[transition-state theory on r²SCAN+rVV10] alpha-cristobalite SiO2 (101) surface, single silanol coverage 4.9 /nm², reaction O-MoOCl3* + H2S → O-MoOCl2(SH)* + HCl (co-reactant's ligand exchange; following O-H* + MoOCl4 → O-MoOCl3* + HCl; the grafted Mo is bonded to one O of the surface), 1.63 nm² surface cell (remark: this method missed its lab check on barriers; the products lie above the transition state): log10 of the rate of crossing the barrier in s⁻¹ (from the gas at 1 Torr, per free site, 100 °C) = 0.8, log10 of the rate of crossing the barrier in s⁻¹ (from the gas at 1 Torr, per free site, 200 °C) = 1.0, log10 of the rate of crossing the barrier in s⁻¹ (from the gas at 1 Torr, per free site, 300 °C) = 1.1, log10 of the rate of crossing the barrier in s⁻¹ (from the gas at 1 Torr, per free site, 400 °C) = 1.2, log10 of the rate constant of crossing the barrier in s⁻¹ (from the adsorbed state, 100 °C) = 5.9, log10 of the rate constant of crossing the barrier in s⁻¹ (from the adsorbed state, 200 °C) = 7.2
[transition-state theory on rev-vdW-DF2//r²SCAN+rVV10] otherwise H-covered Si(001)-2×1 with unrebonded SB steps, reaction SiH2Cl2(g) → SiH2Cl* + Cl* (dissociative adsorption) at two neighbouring atoms of a step's edge (bare Si and bare Si), 4.73 nm² cell (remark: r2SCAN+rVV10 missed its lab check on barriers; a spin crossing wasn't calculated): log10 of the rate of crossing the barrier in s⁻¹ (from the gas at 1 Torr, per free site, 400 °C) = 2.6, log10 of the rate of crossing the barrier in s⁻¹ (from the gas at 1 Torr, per free site, 600 °C) = 2.4, log10 of the rate of crossing the barrier in s⁻¹ (from the gas at 1 Torr, per free site, 800 °C) = 2.2, log10 of the rate of crossing the barrier in s⁻¹ (from the gas at 1 Torr, per free site, 1000 °C) = 2.2, log10 of the rate constant of crossing the barrier in s⁻¹ (from the adsorbed state, 400 °C) = 11.3, log10 of the rate constant of crossing the barrier in s⁻¹ (from the adsorbed state, 600 °C) = 11.4